1. Ca4SbNSe (Cmcm, No. 63): r²SCAN+rVV10 ⟨V_Bader⟩(Ca) 14.3 Å^3, ⟨V_Bader⟩(Sb) 52.5 Å^3, ⟨V_Bader⟩(N) 18.5 Å^3, ⟨V_Bader⟩(Se) 43.0 Å^3